First-principles data

* OH-terminated amorphous HfO2 (6.7 OH nm⁻²), reaction SiMe2(C2H4CF3)(NMe2) → SiMe2(C2H4CF3)* + NMe2* (SiMe2(C2H4CF3)(NMe2) = (dimethylamino)dimethyl(3,3,3-trifluoropropyl)silane), 1.19 nm² cell, gas at 10 Pa: transition-state theory on r²SCAN+rVV10 (remark: this method missed its lab check on sticking probabilities; one patch of a glass that a learned potential made; other bonds change too; the product can fall back, so it assumes a further step that takes 1 s; the saddle covers only part of the step; with estimated vibrations) common logarithm of the net per-site reaction rate in s⁻¹ at 150 °C, competition from other reactions ignored -9.8, common logarithm of the net per-site reaction rate in s⁻¹ at 250 °C, competition from other reactions ignored -11.1, common logarithm of the net per-site reaction rate in s⁻¹ at 350 °C, competition from other reactions ignored -12.1, common logarithm of the net per-site reaction rate in s⁻¹ at 450 °C, competition from other reactions ignored -12.8
* clean (110) facet of W, reaction AlCl3 → AlCl2* + Cl* at a full inhibitor layer of aniline (bound by aniline → C6H6N* + ½ H2; 2.7 per nm²), less one molecule per cell,, 1.48 nm² cell, gas at 10 Pa: transition-state theory on optB88-vdW//r²SCAN+rVV10 (remark: not checked against measurements; the product can fall back, so it assumes a further step that takes 1 s; with estimated vibrations) common logarithm of the net per-site reaction rate in s⁻¹ at 150 °C, competition from other reactions ignored -0.9, common logarithm of the net per-site reaction rate in s⁻¹ at 250 °C, competition from other reactions ignored -0.7, common logarithm of the net per-site reaction rate in s⁻¹ at 350 °C, competition from other reactions ignored -0.6